| Formula | Symmetry | System | Functional | Remark | Result |
|---|---|---|---|---|---|
| Ga3Al5As8 | Cm | neutral As vacancy (site 6 of 6), 32-atom cell | DFT-PBEsol | doubtful: the moment doesn't fit the electron count, so bands are partly filled on this k-mesh | calculated widest DOS gap near the Fermi level E_F 0.296 eV; calculated HOMO-LUMO gap 0.000 eV |
| rhombohedral CdHg₃Zn₃Te₇ | R3m | neutral Zn-on-Hg antisite (site 2 of 3), simulation box of 42 atoms | HISS | - | calculated widest DOS gap near the Fermi level E_F 1.156 eV; calculated HOMO-LUMO gap 1.156 eV |
| triclinic TeS | P1 | N replacing S (site 3 of 3), 1/12 substitution | hybrid DFT (HSE06) | doubtful: a missing or small moment may come from starting with too little spin, or none | calculated widest DOS gap near the Fermi level E_F 0.762 eV; calculated HOMO-LUMO gap 0.000 eV; total spin magnetic moment of the cell 0.000 μ_B; maximum spin magnetic moment on a single atom 0.000 μ_B |
| orthorhombic CuBSSe | I2₁2₁2₁ | Ga replacing B, 1/10 substitution | TM | - | calculated widest DOS gap near the Fermi level E_F 1.644 eV; calculated HOMO-LUMO gap 1.644 eV |